{"compound": "Na2ZnHfO4", "space_group": "#12", "method": "SevenNet-l3i5+D3(BJ) (machine-learned potential)", "remark": "without LO-TO splitting", "highest optical phonon frequency at Γ [1/cm]": 602}
{"compound": "Cs2YAsSe", "space_group": "#187", "system": "under uniaxial strain of +2.4% in the [11-20] direction", "method": "PET-OMat-S (machine-learned potential)", "remark": "doubtful: it relaxed to a cell whose proportions differ from the given one's by over 8%; without LO-TO splitting", "highest optical phonon frequency at Γ [1/cm]": 221}
{"compound": "Ga5AlN6", "space_group": "#8", "method": "PET-MAD-S 1.6 (machine-learned potential)", "remark": "without LO-TO splitting", "highest optical phonon frequency at Γ [1/cm]": 744}
{"compound": "ordered W0.5Mo0.5", "space_group": "#67", "system": "+2% (010) biaxial strain", "method": "DFT (PBE)", "remark": "without LO-TO splitting", "highest optical phonon frequency at Γ [1/cm]": 232}
{"compound": "rock-salt ScS", "space_group": "#225", "system": "+0.75% (110) biaxial strain", "method": "PET-OMAD-S (machine-learned potential)", "remark": "without LO-TO splitting", "highest optical phonon frequency at Γ [1/cm]": 332}
{"compound": "ordered Cd0.5Zn0.5Cl2", "system": "two-dimensional crystal, in-plane εxx = εyy = +3.6%", "method": "MACE-MPA-0 (machine-learned potential)", "remark": "without LO-TO splitting", "highest optical phonon frequency at Γ [1/cm]": 217}
{"compound": "In2SeS", "space_group": "Pmn21", "method": "PET-MAD-S 1.6 (machine-learned potential)", "remark": "doubtful: it relaxed to a cell whose proportions differ from the given one's by over 8%; without LO-TO splitting", "highest optical phonon frequency at Γ [1/cm]": 312}
{"compound": "AlBN2", "space_group": "P3m1", "system": "+2.25% shear strain between [1-100] and [11-20]", "method": "DFT (PBE)", "remark": "without LO-TO splitting", "highest optical phonon frequency at Γ [1/cm]": 1004}